Simulation summary

At the DFT-r2SCAN level, AuSb2O6 (P4_2/mnm) (remark: has imaginary modes; may be too low, without LO-TO splitting) shows a frequency of the highest phonon mode of 759 cm⁻¹. At the r2SCAN+U level, VNb6Tl2Cl18 (R-3) shows a frequency of the highest phonon mode of 368 cm⁻¹, an arithmetic mean of the phonon frequencies of 189 cm⁻¹, an equivalent Debye temperature for the first phonon frequency moment of 362 K, a maximum phonon gap width Δω_max of 24 cm⁻¹, a zero-point energy of 35.1 meV/atom and a specific heat at constant volume at 298 K of 0.375 kJ/(kg K).